Calculated properties

Compound & Space group & System & Theory & Remark & Result \\
\hline
hexagonal V3Te4 & P63/m & - & r2SCAN+rVV10 & - & shear modulus 27.7 GPa; modulus of elasticity 66.9 GPa; Poisson's ratio 0.21; mass per unit volume 6.05 g cm⁻³; modulus of hydrostatic compression 38.2 GPa; elastic anisotropy index Aᵁ 0.47 \\
LaCu2AlS4 & I222 & - & r2SCAN & - & shortest Cu–S distance 2.24 Å; shortest Al–S distance 2.25 Å; shortest La–S distance 3.04 Å \\
NaCrTi2O6 & C2/c & - & r2SCAN+U & - & electron DOS effective mass 9.4 m_0; effective DOS N_c (T = 300 K) 7.2e+20 cm^-3; spacing of the two lowest conduction bands in the spin channel of the CBM 0.00 eV; effective mass of holes 30 m_0; m_h* (DOS) 20 m_0; effective density of states at the valence band edge at 300 K 2.2e+21 cm^-3 \\
monoclinic TlH2F3 & C2/c & - & r2SCAN & - & average atomic basin volume of thallium from Bader analysis 27.6 Å3; average atomic basin volume of hydrogen from Bader analysis 0.9 Å3; average atomic basin volume of fluorine from Bader analysis 16.0 Å3 \\
TlAg2IrCl6 & R-3 & - & r2SCAN+rVV10 & - & energy separation ΔE to the next valence band 0.04 eV \\
monoclinic RbAcPdO3 & C2/m & - & r2SCAN & - & shear modulus 37.9 GPa; modulus of elasticity 96.7 GPa; Poisson's ratio 0.28; mass per unit volume 7.26 g cm⁻³; modulus of hydrostatic compression 65.3 GPa; elastic anisotropy index Aᵁ 1.3 \\
BaCu4F12 & Im-3m & - & r2SCAN & - & dip position in the reflection spectrum 630 nm; reflectance at the dip 22 % \\
orthorhombic Pd3Zn4 & Immm & - & r2SCAN & - & absorptive part ε_2 of the interband dielectric function averaged from 800 to 2500 nm 25 \\
trigonal KSr2Nb3O9 & P-3m1 & - & r2SCAN & - & L* 33; CIE 1976 a* coordinate 66; b* (CIELAB color) 12; metric chroma C*_ab 68 \\
tetragonal Na2CaGdF8 & I-4m2 & - & r2SCAN & - & average gadolinium spin moment with its induced spin polarisation included 6 μ_B \\
cubic MnCoIrSn & F-43m & - & r2SCAN & metallic, and in good metals electrons carry most of the heat & Pugh ratio (K/G) 2.54; longitudinal speed of sound 4.83 km/s; transverse speed of sound 2.46 km/s; Debye-averaged speed of sound 2.75 km/s; θ_Debye 335 K; κ_L,min 0.91 W m-1 K-1 \\
tetragonal Li4RhIrGa2 & P-4m2 & - & r2SCAN & - & electric field gradient (EFG) V_zz at gallium nuclei 1.35 ×10²¹ V/m²; EFG asymmetry parameter η at the Ga site 0.91; size of the Ga NMR quadrupolar coupling C_Q 5.57 MHz; maximum gallium nuclear quadrupole resonance (NQR) frequency 3.14 MHz \\
Ni4Al & I4/m & - & r2SCAN & - & nearest-neighbour spacing d(Ni–Ni) 2.45 Å; shortest Ni–Al distance 2.47 Å \\
orthorhombic Y2Ru2Al & Cmce & - & r2SCAN & - & Y 4d electron count per atom (filled states) 1.9; DOS-weighted average of E − E_F over occupied Y 4d states -2.04 eV; Ru 4d electron count per atom (filled states) 7.6; DOS-weighted average of E − E_F over occupied Ru 4d states -1.76 eV; Al 3p electron count per atom (filled states) 2.0; DOS-weighted average of E − E_F over occupied Al 3p states -2.74 eV \\
B2 CaTl & - & - & r2SCAN & - & average Bader charge of Ca 1.33 e; average Bader charge of Tl -1.33 e \\
orthorhombic HfTa3Nb & Cmcm & - & r2SCAN & - & E_f 0.07 eV/atom \\
triclinic C17H15BrO3 & P-1 & - & r2SCAN+rVV10 & - & shortest C–H distance 1.08 Å; shortest C–O distance 1.24 Å; nearest-neighbour spacing d(C–C) 1.36 Å; shortest C–Br distance 1.90 Å \\
tetragonal Ba2Pt3ZnSn4 & P-4m2 & - & r2SCAN & - & real part of the dielectric function at 633 nm -8.0; imaginary relative permittivity (2nk) at 633 nm 17 \\
NaIn(PO4)F & C2/c & - & HSE06 & - & calculated E_g (direct) 5.42 eV; calculated fundamental gap including spin–orbit effects 5.38 eV \\
tetragonal Ti4PdZn5 & P4/mmm & - & r2SCAN & - & imaginary dielectric function ε_2 (interband only) at 0.5 eV 49; imaginary dielectric function ε_2 (interband only) at 0.75 eV 48; imaginary dielectric function ε_2 (interband only) at 1 eV 46; imaginary dielectric function ε_2 (interband only) at 1.25 eV 34; imaginary dielectric function ε_2 (interband only) at 1.5 eV 29; imaginary dielectric function ε_2 (interband only) at 2 eV 20 \\
orthorhombic Ba3GaSb3 & Pnma & - & r2SCAN+rVV10 & - & energy separation ΔE to the next valence band 0.00 eV \\
CaZn2Al6 & P4/mmm & - & r2SCAN & - & E_f -0.14 eV/atom \\
orthorhombic Ba5Sr2Ag & Pbam & - & r2SCAN & - & density of states at the Fermi energy 0.86 per eV per atom \\
trigonal PtSbSe & P3m1 & - & r2SCAN & - & σ_abs/V for a small spherical nanoparticle in water at λ = 400–700 nm 12 μm²/μm³; σ_abs/V for a small spherical nanoparticle in water at λ = 700–1350 nm 4.7 μm²/μm³ \\
trigonal MnSnVCl6 & P-31c & - & r2SCAN+U+rVV10 shifted to the HSE06 gap & - & direct absorption onset at α = 1 μm⁻¹ 3.41 eV; calculated absorption onset relative to the band gap 0.15 eV; direct absorption onset at α = 10 μm⁻¹ 3.71 eV; direct contribution to the absorption coefficient at 589 nm 0.00 per μm; ideal solar cell efficiency for a 0.5 μm thick absorber with direct absorption only 1.6 % \\
monoclinic Ti2Ta2Mo3 & C2/m & - & r2SCAN & - & Ti 3d electron count per atom (filled states) 2.8; DOS-weighted average of E − E_F over occupied Ti 3d states -1.43 eV; Ta 5d electron count per atom (filled states) 4.0; DOS-weighted average of E − E_F over occupied Ta 5d states -2.02 eV; Mo 4d electron count per atom (filled states) 5.4; DOS-weighted average of E − E_F over occupied Mo 4d states -2.01 eV \\
tetragonal LaPaV2O8 & I-4 & - & HSE06 & - & calculated E_g (direct) 1.58 eV; calculated fundamental gap including spin–orbit effects 1.53 eV \\
monoclinic Sr2WN3 & C2/c & - & r2SCAN & - & average Bader charge of Sr 1.48 e; average Bader charge of W 1.95 e; average Bader charge of N -1.63 e \\
tetragonal Y5PdZn4 & P4/mmm & - & r2SCAN & - & ħω_p 3.70 eV; Fermi velocity v_F (rms) 3.87 ×10⁵ m/s; ρ_0λ product 15.1 ×10⁻¹⁶ Ω m²; minimum plasma energy ħω_p 2.95 eV; ħω_p (max) 4.02 eV; electrical resistivity times electron mean free path (ρ·λ) for transport along the best axis 13.2 ×10⁻¹⁶ Ω m² \\
WCoIr2 & Amm2 & 193Ir Mössbauer spectrum & r2SCAN & - & mean IS (vs. metallic Ir) 0.85 mm/s \\
monoclinic Y6InTe5 & C2/m & - & r2SCAN+rVV10 & - & ħω_p 3.87 eV; Fermi velocity v_F (rms) 6.45 ×10⁵ m/s; ρ_0λ product 21.8 ×10⁻¹⁶ Ω m²; minimum plasma energy ħω_p 3.79 eV; ħω_p (max) 3.96 eV; electrical resistivity times electron mean free path (ρ·λ) for transport along the best axis 21.3 ×10⁻¹⁶ Ω m² \\
triclinic C16H14O6 & P-1 & - & r2SCAN+rVV10 & - & average atomic basin volume of carbon from Bader analysis 8.9 Å3; average atomic basin volume of hydrogen from Bader analysis 5.7 Å3; average atomic basin volume of oxygen from Bader analysis 15.1 Å3 \\